Within at 0 K, r2SCAN, KSr2V4Si2N11 (P4bm) is found to have a largest linear electro-optic coefficient at constant strain of 6.19 pm/V, a largest n³r at constant strain of 119.6 pm/V and a clamped (n³r/ε)_max with ε along the field of 7.30 pm/V.
Within r2SCAN+rVV10, La3YSb4Te4 (P4mm) is found to have an atomic volume of 30 Å3/atom.
Within PBEsol, with the gap widened to HSE06's, AgZn2InSe4 (I-42m) (carriers: electrons) is found to have an ion-clamped dielectric constant (E_g increased to the HSE06 value) of 7.1 and a total (electronic + ionic) dielectric constant with the gap shifted to that of HSE06 of 10.4.
Within HSE06 hybrid DFT, Ca3Cr2O8 (C2/c) is found to have a formation energy ΔE_cp relative to the most competing phases of 24 meV atom⁻¹.
Zn6As2Se3 (I-4m2) (bands: hse06, direction: fastest, kelvin: 300, field: 100, length: 50) was studied in ensemble Monte Carlo (on r2SCAN's valleys corrected by HSE06) (remark: with imaginary phonons left out, still rising where the simulation ends), where its electron peak velocity v_peak equals 1.19 10⁷ cm/s.
Within r2SCAN meta-GGA, Hf2Al3 (Fdd2) is found to have a net spin moment of 0.0 μB/atom.
Ba2InTaO6 (Fm-3m) was studied in r2SCAN meta-GGA, where its D_calc equals 7.73 g/cm³, its formation energy ΔE_cp relative to the most competing phases equals -71 meV atom⁻¹ and its cohesive energy of the solid equals 6.13 eV/atom.
Within HSE06 hybrid DFT, Nb2S3I4 (C2) is found to have a calculated minimum direct band gap of 1.65 eV.